wurtzite InP in P63mc, (10-10) surface, 7.1 Å film; DFT (LDA); ionization potential: 5.3 eV [expt.: InP (F-43m): ionisation energy = 5.7 eV (photoemission threshold)]
Ga3Al2NP4 (11-20) in R3m, 3.7-Å-thick slab; DFT-PBEsol; electron affinity (EA): 3.6 eV
Al4SiO8 in C2/m; MACE-MPA-0 (machine-learned potential); arithmetic mean of the Voigt and Reuss shear moduli: 107.3 GPa; Hill Young's modulus E_H: 270.2 GPa; Poisson's ratio ν_H in the Hill approximation: 0.259; polycrystalline longitudinal sound velocity: 9.794 km/s; isotropic aggregate V_S: 5.584 km/s; θ_D from the mean sound velocity: 863.4 K
InAlO3 in R3c; SevenNet-l3i5+D3(BJ) (machine-learned potential); E_form: -2.3 eV/atom